## InGa4NAs4 (space group R3m), neutral As vacancy (site 4 of 4), 40-atom cell, from the pure elements
r2SCAN results
formation energy: 3.25 eV

## Sr5Pb3F (space group Fmmm), V_{Pb}^× (9-fold site), 36-atom simulation cell, with respect to the elemental phases
SevenNet-0 (machine-learned potential) results
formation energy: 1.10 eV

## Zr6AuSn2 (space group P31m), V_{Zr}^× (13-fold site), 27-atom simulation cell, with respect to the elemental phases
LDA results
remark: doubtful: it includes the strain energy of another functional's geometry
formation energy: 3.23 eV

## HfZrPtTe6 (space group P3m1), V_{Te}^× (site 2 of 6), 36-atom simulation cell, with respect to the elemental phases
HSE06+D3(BJ) results
remark: doubtful: it includes the strain energy of another functional's geometry
formation energy: 3.95 eV

## WMo14Al (space group P4/mmm), O_{i}^×, 32-atom simulation cell, with respect to the elemental phases
vdW-DF-C09 results
remark: doubtful: it includes the strain energy of another functional's geometry
formation energy: -2.14 eV

## β-TcCl3, Cl_{i}^×, 32-atom supercell, Cl-rich conditions
r2SCAN+rVV10 results
formation energy: 1.67 eV

## Cd3HgZn2Se6 (space group Cm), neutral Se vacancy (next to 1 Cd, 1 Hg and 2 Zn), 36-atom cell, from the pure elements
HSE06 results
formation energy: 2.10 eV

## NaFe2BiO6 (space group R3), V_{Fe}^× (site 1 of 2), 40-atom simulation cell, with respect to the elemental phases
r2SCAN+rVV10 results
remark: doubtful: it includes the strain energy of another functional's geometry
formation energy: 5.61 eV